We ran DFT-HSE06 on Ga substituting for Si near the SiO2/Al0.25Ga0.75N interfaces on both polar faces (2.3 Å deep in a-SiO2 beyond interface no. 1 (metal-polar Al0.25Ga0.75N(0001)), site bound to 4 O) (remark: one site in one model; shallow levels aren't counted) and found that its equilibrium trap charge state with the Fermi level at E_v of Al0.25Ga0.75N is 1 e and its lowest-energy charge state with the Fermi level at the Al0.25Ga0.75N CBM is -1 e. When an N dangling bond (backed by two Si) with added F near the interface of Si3N4 on the polar faces of Al0.25Ga0.75N (1.8 Å into the amorphous Si3N4 from interface 2, the N face, (000-1), of Al0.25Ga0.75N against Si3N4) is calculated with DFT-HSE06 (remark: one site in one model; shallow levels aren't counted; a lower structure may be missing; the passivant doesn't stay bonded at the defect; the defect moves or rebonds away from this site; a nearby site is lower; a lower state of another sort isn't counted; the carrier is trapped on other atoms nearby), the equilibrium trap charge state with the Fermi level at E_v of Al0.25Ga0.75N is 1 e and the lowest-energy charge state with the Fermi level at the Al0.25Ga0.75N CBM is -2 e.